First-principles data

compound	system	method	remark	harmonic wavenumber [cm-1]	harmonic wavenumber with D in place of H [cm-1]
hydroxylated m-HfO2(-111) with 2.3 terminal and 2.3 bridging OH groups per nm²	band of the antisymmetric In-C stretch of CH3 bonded to In (one mode per cell) at the reacting site after the step O-H* + InMe3 → O-InMe2* + CH4, in-plane cell area of 1.3 nm²	r2SCAN+rVV10	such values missed their lab check in r2SCAN+rVV10; noisy force constants; the product may have lower forms	523	485